Computed values

- Al(C₂H₅)₂Cl on the Al-terminated (110) surface of Al₃Ti: r2SCAN+rVV10//rev-vdW-DF2 (remark: the same calculation in rev-vdW-DF2 missed its lab check on binding energies; some starts fell apart, so it may be short-lived) harmonic ΔG_ads at 200 °C, 10 Pa -0.01 eV, harmonic ΔG_ads at 300 °C, 10 Pa 0.26 eV
- N2 adsorbed on Al-terminated D023-ZrAl3(110): optB88-vdW//rev-vdW-DF2 (remark: the same calculation in rev-vdW-DF2 missed its lab check on binding energies) harmonic ΔG_ads at 200 °C, 10 Pa 0.41 eV, harmonic ΔG_ads at 300 °C, 10 Pa 0.66 eV, harmonic ΔG_ads at 400 °C, 10 Pa 0.91 eV
- CH₃I on the Al/Cu-terminated (101) facet of the θ phase of CuAl₂: optB88-vdW//rev-vdW-DF2 (remark: the same calculation in rev-vdW-DF2 missed its lab check on binding energies) harmonic ΔG_ads at 200 °C, 10 Pa 0.60 eV, harmonic ΔG_ads at 300 °C, 10 Pa 0.81 eV, harmonic ΔG_ads at 400 °C, 10 Pa 1.02 eV
- RuO3 adsorbed on Al/Ru-terminated RuAl(110): optB88-vdW//rev-vdW-DF2 (remark: the same calculation in rev-vdW-DF2 missed its lab check on binding energies; some starts fell apart, so it may be short-lived) harmonic ΔG_ads at 200 °C, 10 Pa -4.05 eV, harmonic ΔG_ads at 300 °C, 10 Pa -3.77 eV, harmonic ΔG_ads at 400 °C, 10 Pa -3.49 eV
- SiH₃Br adsorbed on tetragonal MoSi₂(110) with mixed Mo/Si termination: rev-vdW-DF2 (remark: this method missed its lab check on binding energies) harmonic ΔG_ads at 200 °C, 10 Pa -0.57 eV, harmonic ΔG_ads at 300 °C, 10 Pa -0.32 eV, harmonic ΔG_ads at 400 °C, 10 Pa -0.07 eV
- CO₂ adsorbed on the Si/Ti termination of Ti₅Si₃(0001): r2SCAN+rVV10//rev-vdW-DF2 (remark: the same calculation in rev-vdW-DF2 missed its lab check on binding energies; run without spin, with rev-vdW-DF2's change with spin added; the program warned about an electronic state) harmonic ΔG_ads at 200 °C, 10 Pa -1.28 eV, harmonic ΔG_ads at 300 °C, 10 Pa -1.03 eV, harmonic ΔG_ads at 400 °C, 10 Pa -0.79 eV
- adsorbed Al(Me-amd)Cl₂ on Al₃Sc(111) with Al/Sc termination, Me-amd: N,N'-dimethylacetamidinate: optB88-vdW//rev-vdW-DF2 (remark: the same calculation in rev-vdW-DF2 missed its lab check on binding energies; a pose with a barely broken bond is lower; some starts fell apart, so it may be short-lived) harmonic ΔG_ads at 200 °C, 10 Pa -0.10 eV, harmonic ΔG_ads at 300 °C, 10 Pa 0.19 eV
- CO/Ir(100) adsorption system: RPBE//rev-vdW-DF2 (remark: the same calculation in rev-vdW-DF2 missed its lab check on binding energies) harmonic ΔG_ads at 200 °C, 10 Pa -0.73 eV, harmonic ΔG_ads at 300 °C, 10 Pa -0.50 eV, harmonic ΔG_ads at 400 °C, 10 Pa -0.28 eV
- SiH2I2 adsorbed on Si-terminated Mo5Si3(110): r2SCAN+rVV10//rev-vdW-DF2 (remark: the same calculation in rev-vdW-DF2 missed its lab check on binding energies; some starts fell apart, so it may be short-lived) harmonic ΔG_ads at 200 °C, 10 Pa -0.74 eV, harmonic ΔG_ads at 300 °C, 10 Pa -0.46 eV, harmonic ΔG_ads at 400 °C, 10 Pa -0.19 eV
- HCN on the Al-terminated (10-11) surface of Ni₂Al₃: r2SCAN+rVV10//rev-vdW-DF2 (remark: the same calculation in rev-vdW-DF2 missed its lab check on binding energies) harmonic ΔG_ads at 200 °C, 10 Pa -1.40 eV, harmonic ΔG_ads at 300 °C, 10 Pa -1.13 eV, harmonic ΔG_ads at 400 °C, 10 Pa -0.87 eV
- vtms adsorbed on Al/Cu-terminated η2-CuAl(001) (axes b < c < a), vtms: vinyltrimethylsilane, SiC5H12: RPBE//rev-vdW-DF2 (remark: the same calculation in rev-vdW-DF2 missed its lab check on binding energies) harmonic ΔG_ads at 200 °C, 10 Pa 0.70 eV, harmonic ΔG_ads at 300 °C, 10 Pa 0.99 eV, harmonic ΔG_ads at 400 °C, 10 Pa 1.27 eV
- AlH2(iPr-amd) adsorbed on Cu(111), iPr-amd: N,N'-diisopropylacetamidinate: optB88-vdW//rev-vdW-DF2 (remark: the same calculation in rev-vdW-DF2 missed its lab check on binding energies; some starts fell apart, so it may be short-lived) harmonic ΔG_ads at 300 °C, 10 Pa -0.16 eV, harmonic ΔG_ads at 400 °C, 10 Pa 0.11 eV
- adsorbed HN(CH₃)₂ on Ni–Si-terminated NiSi(010) (lattice constants ordered b < a < c): rev-vdW-DF2 (remark: this method missed its lab check on binding energies) harmonic ΔG_ads at 200 °C, 10 Pa -0.12 eV, harmonic ΔG_ads at 300 °C, 10 Pa 0.14 eV, harmonic ΔG_ads at 400 °C, 10 Pa 0.40 eV
- cyclo[CH2CH2CH2CHCH] adsorbed on Mo/N-terminated β-Mo2N(001): r2SCAN+rVV10//rev-vdW-DF2 (remark: the same calculation in rev-vdW-DF2 missed its lab check on binding energies) harmonic ΔG_ads at 200 °C, 10 Pa -0.56 eV, harmonic ΔG_ads at 300 °C, 10 Pa -0.27 eV, harmonic ΔG_ads at 400 °C, 10 Pa 0.01 eV
- cyclo[C(CHCHO)CHCHCHCH](ads) on Rh(100): r2SCAN+rVV10//rev-vdW-DF2 (remark: the same calculation in rev-vdW-DF2 missed its lab check on binding energies) harmonic ΔG_ads at 200 °C, 10 Pa -4.08 eV, harmonic ΔG_ads at 300 °C, 10 Pa -3.76 eV, harmonic ΔG_ads at 400 °C, 10 Pa -3.44 eV
- CH₃NC(CH₃)NCH₂ on the Al-terminated (100) surface of NiAl: optB88-vdW//rev-vdW-DF2 (remark: the same calculation in rev-vdW-DF2 missed its lab check on binding energies) harmonic ΔG_ads at 200 °C, 10 Pa -2.79 eV, harmonic ΔG_ads at 300 °C, 10 Pa -2.47 eV, harmonic ΔG_ads at 400 °C, 10 Pa -2.16 eV